First-principles data

## Y2Ir4CuSi3 in P-4m2
DFT-r2SCAN results
remark: metallic, and in good metals electrons carry most of the heat
Pugh's ratio B/G: 3.49
compressional wave velocity: 4.88 km/s
shear wave velocity: 2.22 km/s
mean sound speed: 2.50 km/s
Debye characteristic temperature: 292 K
amorphous limit of the lattice thermal conductivity: 0.80 W/(m K)

## La2Pd2SiP in P-6m2
DFT-r2SCAN results
electronic DOS at the Fermi energy: 0.38 per eV per atom

## NiPt15Zn4 in P4/mmm
DFT-r2SCAN results
closest Ni–Pt contact distance: 2.72 angstrom
shortest Pt–Pt distance: 2.72 angstrom
closest Pt–Zn contact distance: 2.74 angstrom

## USbS4 in P2/m
DFT-HSE06 results
calculated energy band gap: 1.59 eV

## Mo2Rh9Zn in P4/mmm
DFT-r2SCAN results
electronic DOS at the Fermi energy: 0.69 per eV per atom

## Na5(CN2)3 in Im-3m
DFT-HSE06 results
calculated energy band gap: 0.00 eV

## Cs2LiNiF6 in C2/m
r2SCAN+U results
electron effective mass: 35.00 m_0

## CrMnB in C2/m
DFT-r2SCAN results
electronic DOS at the Fermi energy: 0.49 per eV per atom

## LaZnSi2 in I41/amd
DFT-r2SCAN results
Vzz at the La nucleus: 1.87 ×10²¹ V/m²
ηQ(La): 0.09
magnitude of CQ(La): 9.32 MHz
max. NQR freq. (La): 2.00 MHz
Vzz at the Zn nucleus: 2.98 ×10²¹ V/m²
ηQ(Zn): 0.94

## La8Ir3Te4S in R-3m
r2SCAN+rVV10 results
electronic DOS at the Fermi energy: 0.75 per eV per atom

## La4InSnO in Cmcm
DFT-r2SCAN results
average partial charge on lanthanum by Bader partitioning: 1.33 e
average partial charge on indium by Bader partitioning: -1.90 e
average partial charge on tin by Bader partitioning: -2.00 e
average partial charge on oxygen by Bader partitioning: -1.44 e

## C45H27EuO6 in P1
DFT-HSE06 results
calculated energy band gap: 0.22 eV

## La2NiCuBi4 in P-4m2
r2SCAN+rVV10 results
lightness in the CIE L*a*b* color space: 76
CIE a*: -3
CIE b*: 4
chroma (C*ab): 5

## K3ZnBr5 in I4/mcm
r2SCAN+rVV10 results
electron effective mass: 0.41 m_0

## Rb2AsOF5 in I4mm
DFT-r2SCAN results
m* of holes parallel to the (001) plane: 4.7 m_0

## NaCeCdCl6 in P-31c
r2SCAN+U results
average partial charge on sodium by Bader partitioning: 0.90 e
average partial charge on cerium by Bader partitioning: 2.11 e
average partial charge on cadmium by Bader partitioning: 1.23 e
average partial charge on chlorine by Bader partitioning: -0.71 e